Simulation summary

r2SCAN+U predicts that CaYV2O6 in P21, No. 4 has an E_hull of 0.0 meV/atom and a crystal density of 4.92 g cm⁻³.

HSE gives NaGe2O2(AsO4) in C2/c, No. 15 a computed min. direct gap of 4.63 eV and a computed energy gap including spin-orbit interaction of 4.62 eV.

r2SCAN+rVV10 predicts that FrBaSbS4 in P21/m has a VBM-referenced center of mass of the occupied S 3p partial DOS of -1.38 eV.

r²SCAN predicts that MgCoRh2 in P4/mmm, No. 123 has an average volume per atom of 13.9 Å³/atom.

r²SCAN predicts that Y3Pt2CuIn3 in P-62m, No. 189 has an avg. Bader vol. (Y) of 15.3 Å³, an avg. Bader vol. (Pt) of 28.8 Å³, an avg. Bader vol. (Cu) of 17.9 Å³ and an avg. Bader vol. (In) of 23.4 Å³.

r²SCAN gives Ag2USb2S6 in C2/m, No. 12 a formation energy from the elements of -0.63 eV atom⁻¹.

r²SCAN gives RbBe2B2O4(BO3) in Pmn21, No. 31 an E_hull of 18 meV/atom, a cohesive energy (E_coh) of 6.29 eV atom⁻¹ and a crystal density of 2.75 g cm⁻³.

r²SCAN gives Y8C3As2 in C2/m, No. 12 an EFG tensor eigenvalue Vzz for As of -6.71 ×10²¹ V/m², an EFG asymmetry parameter η at the As site of 0.42, a size of the As NMR quadrupolar coupling CQ of 50.4 MHz and a highest As NQR frequency of 26.0 MHz.

r2SCAN+rVV10 gives Rb2KLuCl6 in Fm-3m a computed energy band gap of 5.53 eV.

r²SCAN predicts that Sc4Rh5Zn in P4/mmm, No. 123 has a density of states at the Fermi level of 0.25 per eV per atom.

r²SCAN predicts that SrY4S6 in Cmcm, No. 63 has a K0 of 73 GPa.

r²SCAN gives Ti5Cu2Ga5 in C2/m, No. 12 a K0 of 125 GPa.

HSE predicts that K4Ti4OI12 in Cm, No. 8 has a largest magnitude of the magnetisation integrated over one Ti-centred atomic sphere of 1.06 μB.

r²SCAN gives GdHSe in P-6m2 a size of the H NMR quadrupolar coupling CQ of 0.033 MHz, a highest H NQR frequency of 0.024 MHz, an EFG tensor eigenvalue Vzz for Se of 4.34 ×10²¹ V/m² and an EFG asymmetry parameter η at the Se site of 0.02.

r²SCAN gives FeCoB2 in Amm2, No. 38 a K0 of 286 GPa.

r2SCAN+rVV10 predicts that La6PtSe2S3 in C2/m has an interband ε2 at 3 eV of 3.3 and an interband ε2 at 5 eV of 6.5.

r²SCAN predicts that Ca3Ag4Si4 in Immm, No. 71 has a formation energy from the elements of -0.33 eV atom⁻¹.

r²SCAN gives ZrTiSbP in P63mc a Drude plasma energy ħΩ_p of 2.30 eV, a root-mean-square Fermi velocity of 3.74 ×10⁵ m/s, a figure of merit ρ0λ of 37.8 ×10⁻¹⁶ Ω m², a minimum unscreened plasma frequency of 2.18 eV, a max. plasma freq. of 2.36 eV and a resistivity × MFP along the best axis of 34.7 ×10⁻¹⁶ Ω m².

r2SCAN+rVV10 predicts that Ho2Te5 in Cmcm, No. 63 has an interband ε2 at 0.5 eV of 22, an interband ε2 at 0.75 eV of 16, an interband ε2 at 1 eV of 7.2, an interband ε2 at 1.25 eV of 5.0, an interband ε2 at 1.5 eV of 4.0 and an interband ε2 at 2 eV of 2.9.

r²SCAN predicts that Ni3Au2Ga8 in Cmmm has a Ni 3d contribution to N(EF) in states per eV per Ni atom of 0.46, an Au 5d contribution to N(EF) in states per eV per Au atom of 0.074, a Ga 4s contribution to N(EF) in states per eV per Ga atom of 0.067 and a Ga 4p contribution to N(EF) in states per eV per Ga atom of 0.25.

r²SCAN gives FeRh15Ir4 in P4/mmm a formation energy from the elements of -0.03 eV atom⁻¹.

r²SCAN gives MnZr2S4 in C2/m, No. 12 an average Mn Bader charge of 1.19 e, an average Zr Bader charge of 1.93 e and an average S Bader charge of -1.26 e.

r²SCAN gives Ti3Cu4Ge4 in Immm, No. 71 a Ti 3d contribution to N(EF) in states per eV per Ti atom of 0.99, a Cu 3d contribution to N(EF) in states per eV per Cu atom of 0.076, a Ge 4s contribution to N(EF) in states per eV per Ge atom of 0.010 and a Ge 4p contribution to N(EF) in states per eV per Ge atom of 0.13.

r2SCAN+rVV10 shifted to the HSE06 gap gives Cs2UO2Se2 in C2/m, No. 12 a computed absorption threshold measured from the band-gap energy of 0.07 eV, an energy at which direct absorption first reaches 10 per micrometre of 2.52 eV, a direct absorption coefficient at 589 nm of 0.00 per μm and a theoretical maximum power conversion efficiency of a 0.5 μm thick solar cell from direct absorption of 14.4 %.